Simulation summary

Formula & Space group & Case & Method & Remark & Result \\
\hline
Ge & - & substitutional nitrogen atom adjacent to a substitutional silicon atom, at the measured lattice, charge -1, Cs symmetry, atom: the defect's Si, with 1 N and 3 Ge as neighbours & r2SCAN & - & ω_E (stiffest axis, all other atoms clamped) 429 1/cm; single-atom vibrational frequency along the axis of intermediate stiffness with all other atoms frozen 337 1/cm; ν̃_E (softest axis, all other atoms fixed) 323 1/cm \\
2H-MoTe2 & P63/mmc & interstitial Pd & r²SCAN+rVV10 with HSE06 band edges & a lower state may be missing; a further charge may be stable & single stable charge state of the dopant 0.00 e \\
clean Cu(100) & - & ordered monolayer of the carboxylic acid C7H5F9O2 (R-COOH → RCOO* + ½ H2, R = 1H,1H,2H,2H-perfluorohexyl), areal density 3.16 nm⁻², 1-molecule supercell & rev-vdW-DF2 & this kind of calculation missed its lab check; such tilts were far too large & polar angle of the tail axis measured from the substrate normal 49 degrees \\
Rh(CH₂CHCH₂)₂(ads) on Rh(100) & - & - & RPBE//rev-vdW-DF2 & the same calculation in rev-vdW-DF2 missed its lab check & ΔE_f (vs. Rh(s), CH₄(g), H₂(g)) 6.41 eV \\
InGaZnO4 & P2/m & N on O's site next to Sn on Ga's site, with its cations ordered, on the O site with 2 Ga + 2 Zn neighbours at a mean 2.03 Å, net spin 1 μB at charge +3 and 0 μB at charge +2 & HISS & one charge is never the lowest (negative U); the pair isn't bound at some charges; such values missed their lab check & luminescence band width at 0 K for capture of an electron by the defect with charge +3 0.54 eV \\
single Ge atom adsorbed on a suspended h-BN monolayer & - & - & HSE06 & not checked against measurements & binding energy of the free neutral atom to the sheet (positive if bound) 0.36 eV \\
rutile TiO2 & P42/mnm & Mg on Ti's site next to a vacancy of O, charge 0, atom: Mg with 5 O at 1.94 to 2.03 Å, part of the defect & HSE06 ΔSCF on r²SCAN geometries & such values missed their lab check, which had only other elements; the frozen core may make Mg's shifts 10 to 20% too large & Mg 2p core-level binding energy shift relative to substitutional Mg on the Ti site in charge state -2 0.36 eV \\
a-Si₃N₄ surface model with 4.3 NH₂ sites and 4.3 NH sites per nm² & - & etch step (*N)SiF3 + H2O(g) → *NH + SiF3(OH)(g) (H2O breaking the last Si-N back bond; once the site has reacted with 2 HF), initial d(Si-F) = 1.58, 1.58, 1.58 Å and d(Si-N) = 1.67 Å at the reacting Si, 1.67 Å bond broken, cell area 1.16 nm² & r²SCAN+rVV10 & not checked against measurements; one patch of a glass that a learned potential made; one site of one small amorphous model; the surface is metastable, as it has a lower form & initial-state adsorption energy E_ad (negative for binding) -0.51 eV \\